crystal & system & functional & remark & BE(Zr 3d5/2) relative to E$_{vac}$ of the surface prior to adsorption (single-line experimental calibration) [eV] \\
\hline
clean m-ZrO$_2$($\bar{1}$11) & surface Zr atom (bonded to 6 O, and to O of the adsorbate; 1.3 Å below the adsorbate-free surface's top heavy atom) beside intact adsorbed EtCOOH, coverage 0.75 per nm² & HSE06 ΔSCF on r²SCAN+rVV10 geometries & its lab check passed, but had no case like this; its calibration, in a metal, may not carry over; at best metastable, as a reacted form is lower; a bond of the surface opens; less sure for a transition metal in a compound & 186.87 \\
H:Si$_{0.5}$Ge$_{0.5}$(100)-(2×1) with both atoms of every dimer singly H-terminated & Zr atom (in Cl3Zr; bonded to 3 Cl, and to Si of the surface) of the adsorbed product of the step Si-H* + ZrCl4 → Si-ZrCl3* + HCl, coverage 0.82 per nm² & HSE06 ΔSCF on r²SCAN+rVV10 geometries & its lab check passed, but had no case like this; one random arrangement of the alloy; its calibration, in a metal, may not carry over; the product may have lower forms; less sure, as electrons probably drifted into a level that the hole pulls down; less sure for a transition metal in a compound & 186.20 \\
a-Ta$_2$O$_5$ (4.7 OH/nm²) & Zr atom (in C9H17N2Zr; bonded to 2 N and 5 C, and to O of the surface) of the adsorbed product of the step O-H* + ZrCp(NMe2)3 → O-Zr(C5H5)(NMe2)2* + HNMe2, coverage 0.79 per nm² & HSE06 ΔSCF on r²SCAN+rVV10 geometries & its lab check passed, but had no case like this; one small patch, and a learned potential made the glass; the surface is metastable, as it has a lower form; its calibration, in a metal, may not carry over; the product may have lower forms; less sure for a transition metal in a compound & 185.57 \\
hydroxylated ($\bar{1}$11) facet of m-HfO$_2$ bearing 2.3 terminal and 2.3 bridging OH groups plus 2.3 adsorbed H$_2$O per nm² & Zr atom (in C6H18N3Zr; bonded to 3 N, and to 2 O of the surface) of the adsorbed product of the step O-H* + Zr(NMe2)4 → O-Zr(NMe2)3* + HNMe2, coverage 0.76 per nm² & HSE06 ΔSCF on r²SCAN+rVV10 geometries & its lab check passed, but had no case like this; its calibration, in a metal, may not carry over; the product may have lower forms; less sure for a transition metal in a compound & 185.95 \\
a-Si$_2$N$_2$O whose surface holds 1.7 NH$_2$, 3.4 OH and 3.4 NH per nm² & Zr atom (bonded to 4 Cl, and to 2 N of the surface) of intact adsorbed ZrCl4, coverage 0.85 per nm² & r²SCAN ΔSCF on r²SCAN+rVV10 geometries & its lab check passed, but had no case like this; one small patch, and a learned potential made the glass; the surface is metastable, as it has a lower form; its calibration, in a metal, may not carry over; less sure for a transition metal in a compound & 187.43 \\